| compound | space group | system | theory | remark | result |
|---|---|---|---|---|---|
| barium aluminum tantalate | Fm-3m | - | RPBE | doubtful: it includes the strain energy of another functional's geometry | formation enthalpy -2.78 eV/atom |
| VNbO4 | P21 | - | r2SCAN | doubtful | average nearest-neighbor distance 1.980 angstrom |
| MoTiCr2N4 | P2/m | - | MACE-MPA-0 (machine-learned potential) | - | modulus of rigidity (Hill average) 78.96 GPa; Hill-averaged Young's modulus 212.4 GPa; Poisson's ratio (Voigt–Reuss–Hill average) 0.345; v_L (polycrystal) 6.920 km/s; polycrystalline transverse sound velocity 3.369 km/s; θ_D^el 540.4 K |
| Ba2MnFeO6 | P4/mmm | - | PBEsol | - | single-crystal elastic constant C13 109.6 GPa; single-crystal elastic constant C33 255.2 GPa; single-crystal elastic constant C44 123.7 GPa; largest atomic spin magnetic moment 2.695 Bohr magnetons |
| Pb2ZrHfO6 | Cm | - | PBEsol | doubtful: it includes the strain energy of another functional's geometry | formation enthalpy -2.59 eV/atom |
| rock-salt HfN | Fm-3m | -2.4% biaxial strain in the (001) plane | optB88-vdW | - | min. optical phonon freq. at Γ (imag. as negative) 467.0 cm-1 |
| MoSSe | - | sheet | PBEsol | doubtful | electron affinity χ 4.34 eV |
| MnP-type palladium monogermanide | - | - | PBEsol | - | formation enthalpy -0.51 eV/atom |